Mg4ZnO5 (R-3m), N substituting for O (site 3 of 3), 1 in 20
functional: LDA
remark: doubtful: it includes the strain energy of another functional's geometry
ΔE$_{sub}$: 4.94 eV

Zr4Ru2N (Fd-3m), W substituting for Zr (6-fold site), 1 in 16
functional: PBEsol
remark: doubtful
ΔE$_{sub}$: 0.77 eV

Li3N (P6/mmm), Pb substituting for Li (6-fold site), 1 in 24
functional: PBEsol
ΔE$_{sub}$: 2.15 eV

rhombohedral BaTiO3 (R3m), Ta substituting for Ti, 1 in 7
functional: PBEsol
remark: doubtful: it includes the strain energy of another functional's geometry
ΔE$_{sub}$: 0.38 eV

In3GaN4 (P3m1), Pb substituting for Ga, 1 in 4
functional: PBE+D3
remark: doubtful: it includes the strain energy of another functional's geometry
ΔE$_{sub}$: 2.34 eV

SiGe$_{2}$C (P$\bar{4}$m2, #115), substitutional indium on the silicon site, 1 out of 8
functional: PBEsol
ΔE$_{sub}$: 1.45 eV

Ni2SiO4 (Fd-3m), Bi substituting for Si, 1 in 4
functional: MS2
remark: doubtful: it includes the strain energy of another functional's geometry
ΔE$_{sub}$: 6.23 eV

CdZn$_{3}$SO$_{3}$ (Pm, #6), substitutional silver on the cadmium site, (001) biaxial strain ε$_{∥}$ = +1.5% (ordered-cell indexing), 1 of 4 sublattice sites
functional: PBEsol
ΔE$_{sub}$: 2.29 eV